crystal	space group	system	functional	remark	energy of substitution [eV]
MoP	P3m1	S substituting for P, under -0.8% of biaxial strain in the (0001) plane, 1 in 18	DFT (PBEsol)	doubtful: it includes the strain energy of another functional's geometry	0.44